Calculated properties

* monoclinic Dy3Sc2S6 (C2/m, #12), wavelength: 555, thickness: 200: DFT (PBEsol) redness a* 17, yellowness b* -20, chroma C* 26, share of sunlight that a flat surface absorbs 53 %, transmittance of daylight through a film 200 nm thick 10 %, width of the hyperbolic range of photon energy 0.00 eV